Pd₅MnSb (space group P4/mmm) / r2SCAN, for its lowest face / surface energy: 1.29 J/m² / work function: 4.75 eV
double perovskite strontium nickel molybdate (space group I4/m) / r2SCAN+U, for its lowest face / surface energy: 1.10 J/m² / ionisation energy of the face: 5.85 eV
Ni3Sn-type InNi₃ / r2SCAN+rVV10, for its lowest face / surface energy: 1.71 J/m² / work function: 4.45 eV
HfScSb (space group P4/nmm) / r2SCAN, for its lowest face / surface energy: 0.81 J/m² / work function: 2.84 eV